According to PBEsol on r²SCAN+rVV10 geometries, an isolated slab with 6 metal-atom layers built from bulk P21/c Hf0.5Zr0.5O2 in the (111) orientation (Hf and Zr in alternate planes, bare, doped with 2 N for O and 1 O vacancy per 49 Å² cell, dopants in the second cation layer) (remark: not checked against measurements; includes a lasting rearrangement of the host) has a solution energy (taking up NH3 and giving off H2O) of 2.584 eV per N and a change on doping in the vacuum-level step (face near the dopants minus far face) of -0.65 eV.